Simulation summary

[RPBE on rescaled r2SCAN geometries] ruthenium metal (P6₃/mmc), defect pair of titanium and off-center fluorine, each replacing one ruthenium atom,, 96-site supercell (remark: not checked against measurements; may include binding to the vacancy beside F; the interaction reaches far, so further shells and periodic images may matter; only an order of magnitude, with no vibrational entropy): log10 of the equilibrium pairing constant (the pairs' concentration over the product of the lone atoms', all per host atom, in dilute solution at 100 °C) = 12.7, log10 of the equilibrium pairing constant (the pairs' concentration over the product of the lone atoms', all per host atom, in dilute solution at 400 °C) = 7.3
[PBEsol on rescaled r2SCAN geometries] copper dialuminide (CuAl2) (I4/mcm, #140), pair of substitutional titanium (replacing aluminum) and interstitial nitrogen atoms, θ-phase supercell with 96 lattice sites (remark: not checked against measurements; only an order of magnitude, with no vibrational entropy): log10 of the equilibrium pairing constant (the pairs' concentration over the product of the lone atoms', all per host atom, in dilute solution at 100 °C) = 2.5, log10 of the equilibrium pairing constant (the pairs' concentration over the product of the lone atoms', all per host atom, in dilute solution at 400 °C) = 1.9
[RPBE on rescaled r2SCAN geometries] Rh (Fm-3m), F-O pair (F off-centre on a vacant Rh site and interstitial O), 108-site supercell (remark: not checked against measurements; may include binding to the vacancy beside F; the interaction reaches far, so further shells and periodic images may matter; only an order of magnitude, with no vibrational entropy): log10 of the equilibrium pairing constant (the pairs' concentration over the product of the lone atoms', all per host atom, in dilute solution at 100 °C) = 15.6, log10 of the equilibrium pairing constant (the pairs' concentration over the product of the lone atoms', all per host atom, in dilute solution at 400 °C) = 8.5
[PBEsol on rescaled r2SCAN geometries] nickel monosilicide (NiSi) (Pnma, #62), N–N complex, with each N sitting off-centre in its own Ni vacancy,, structure type: MnP, supercell size: 96 sites (remark: not checked against measurements; may include binding to the vacancy beside N; the two sharing one site, which wasn't tried, may be lower; the interaction reaches far, so further shells and periodic images may matter; only an order of magnitude, with no vibrational entropy): log10 of the equilibrium pairing constant (the pairs' concentration over the product of the lone atoms', all per host atom, in dilute solution at 100 °C) = 21.3, log10 of the equilibrium pairing constant (the pairs' concentration over the product of the lone atoms', all per host atom, in dilute solution at 400 °C) = 11.9